First-principles data

UCu2P2 [P-3m1]
functional: PBEsol+D3(BJ)-ATM
net magnetization: 0.40 Bohr magnetons per atom

Rh₂FeHf₃ [No. 123]
functional: PBEsol
net magnetization: 0.12 Bohr magnetons per atom

(001) CuCd₂P₂O₈ surface [No. 2], 6.5 Å film
functional: rVV10+U+SOC
net magnetization: 0.08 Bohr magnetons per atom

IrCoGe2 [Fm-3m]
functional: optB86b-vdW+SOC
net magnetization: 0.35 Bohr magnetons per atom

(112̄0) CuNiCo₂ surface [No. 156], 3.7 Å film
functional: PBEsol
net magnetization: 1.11 Bohr magnetons per atom

NiPrON [No. 47]
functional: r2SCAN
net magnetization: 0.43 Bohr magnetons per atom

MnZrGe, (001) surface slab, about 14 Å thick (on the ordered crystal's own axes), with Ta for the outermost Zr
functional: LDA
net magnetization: 0.06 Bohr magnetons per atom

MnMoFe₂ [No. 71]
functional: PBEsol
net magnetization: 1.24 Bohr magnetons per atom

(100) Fe₂La₂O₃S₂ surface [No. 139], 7.9 Å film
functional: r2SCAN
net magnetization: 0.89 Bohr magnetons per atom

InVO₃ [No. 161]
functional: HSE06
net magnetization: 0.40 Bohr magnetons per atom

(112̄0) Ir₂CaO₆ surface [No. 162], 10.5 Å film
functional: LDA
net magnetization: 0.14 Bohr magnetons per atom

CrP4 [C2/c], (001) surface, 7.9 Å film
functional: vdW-DF2
remark: doubtful
net magnetization: 0.12 Bohr magnetons per atom

Bi₂U [No. 129]
functional: LDA
remark: not the ground state
net magnetization: 0.63 Bohr magnetons per atom

VO₂(R)
functional: rSCAN
net magnetization: 0.33 Bohr magnetons per atom

(112̄0) InCe₂ surface [No. 194], 8.1 Å film
functional: PBEsol
net magnetization: 0.66 Bohr magnetons per atom

HgMnRb₂Cl₆ [No. 225]
functional: PBEsol
remark: not the ground state
net magnetization: 0.50 Bohr magnetons per atom